Y2ZnIn [Fm-3m, no. 225], (110) surface plane, t_film = 10.3 Å | r²SCAN | nearest-neighbor distance averaged over all atoms: 3.138 Å | geometric slab thickness excluding atomic radii: 7.991 Å | minimum interatomic distance: 3.091 Å
ZrW4Mo5 [P4/mmm, no. 123], (101) surface plane, t_film = 6.2 Å | r²SCAN | nearest-neighbor distance averaged over all atoms: 2.571 Å | geometric slab thickness excluding atomic radii: 5.569 Å | minimum interatomic distance: 2.513 Å
NiBi3 [Pnma], (010) surface, 10.2 Å film | GGA-PBEsol | nearest-neighbor distance averaged over all atoms: 2.594 Å | geometric slab thickness excluding atomic radii: 8.400 Å | minimum interatomic distance: 2.517 Å
ZrAu2, (100)-cut slab, thickness ~7 Å, Pd replacing the outermost Au atoms | GGA-PBEsol | nearest-neighbor distance averaged over all atoms: 2.723 Å | thickness excluding van der Waals radii: 4.951 Å | d_NN between a substituted site and the rest of the film: 2.685 Å
In3GaAsSb3 [R3m, no. 160], (11-20) surface plane, t_film = 11.2 Å | r²SCAN | nearest-neighbor distance averaged over all atoms: 2.687 Å | geometric slab thickness excluding atomic radii: 9.800 Å | minimum interatomic distance: 2.611 Å
PbSnO3 [R-3c, no. 167], (11-20) surface plane, t_film = 5.8 Å | HSE | nearest-neighbor distance averaged over all atoms: 2.035 Å | geometric slab thickness excluding atomic radii: 4.466 Å | minimum interatomic distance: 1.978 Å
PbZrF6, (110) film, about 9 Å thick, with Br for the outermost F | GGA-PBEsol | nearest-neighbor distance averaged over all atoms: 2.196 Å | thickness excluding van der Waals radii: 10.04 Å | d_NN between a substituted site and the rest of the film: 2.686 Å
La4CoBi2 [I4/mmm], (100) surface, 5.0 Å film | r²SCAN | nearest-neighbor distance averaged over all atoms: 2.860 Å | geometric slab thickness excluding atomic radii: 2.869 Å | minimum interatomic distance: 2.518 Å